Calculated properties

Q: What does MACE-MPA-0 (machine-learned potential) give for Ba2ScNbSe6 (Fm-3m)?
A: The E_form is -1.41 eV/atom.

Q: What does r2SCAN give for In4P2NSb (R3m)?
A: The E_form is -0.07 eV/atom.

Task: estimate the PBEsol result for Ti3CoSi4 (Pm).
Answer: E_form -0.65 eV/atom

Task: estimate the MACE-MPA-0 (machine-learned potential) result for Zr2HfGeO8 (No. 166).
Answer: E_form -2.93 eV/atom

Task: estimate the revTPSS result for Cu2Sc (No. 139) (remark: doubtful: it includes the strain energy of another functional's geometry).
Answer: E_form -0.21 eV/atom

Task: estimate the PET-OMat-S (machine-learned potential) result for AlGaN2 (No. 187).
Answer: E_form -0.78 eV/atom

Q: What does PBEsol give for C3Si5 (No. 8)?
A: The E_form is 0.17 eV/atom.

Q: What does PBEsol give for CoMoSi4 (No. 166)?
A: The E_form is -0.33 eV/atom.

Q: What does PBE+D3 give for Hg2Cd2S3Se (P3m1)?
A: The E_form is -0.43 eV/atom.

Q: What does optB88-vdW give for Cd4S2SeTe (P4mm)?
A: The E_form is -0.55 eV/atom.

Q: What does PBE give for HfAl2SrO6 (No. 121) (remark: doubtful: it includes the strain energy of another functional's geometry)?
A: The E_form is -3.00 eV/atom.

Q: What does PBE give for Al12Hf3Sc (No. 99)?
A: The E_form is -0.41 eV/atom.

Task: estimate the rev-vdW-DF2 result for BaPd2Sb2 (P4/mmm).
Answer: E_form -0.55 eV/atom

Task: estimate the MACE-MPA-0 (machine-learned potential) result for InBP2 (No. 160).
Answer: E_form 0.16 eV/atom

Q: What does PBE+D3 give for GaAl2P3 (Cmc21) (Cmc21 order with 33% unlike pairs) (remark: doubtful: it includes the strain energy of another functional's geometry)?
A: The E_form is -0.60 eV/atom.

Task: estimate the SevenNet-l3i5 (machine-learned potential) result for KB12Si (P4/mmm).
Answer: E_form 0.18 eV/atom

Q: What does AM05 give for Al3PAs2 (No. 156)?
A: The E_form is -0.45 eV/atom.

Q: What does LDA give for SiGe5N8 (No. 6)?
A: The E_form is -0.64 eV/atom.

Task: estimate the r²SCAN+rVV10 result for MgHgS2 (R3m).
Answer: E_form -0.80 eV/atom

Q: What does MACE-MPA-0 (machine-learned potential) give for Zn2MgO3 (No. 156)?
A: The E_form is -1.97 eV/atom.

Q: What does PBEsol give for Co3Pb2S2 (R-3m)?
A: The E_form is -0.28 eV/atom.

Task: estimate the PW91 result for Pb2Cs2Cl3Br3 (No. 115).
Answer: E_form -1.61 eV/atom

Task: estimate the r2SCAN result for AlGa2InSb4 (No. 1) (P1 order with 67% unlike pairs).
Answer: E_form -0.23 eV/atom

Q: What does PET-OMat-S (machine-learned potential) give for MnCs2S2 (No. 72)?
A: The E_form is -0.99 eV/atom.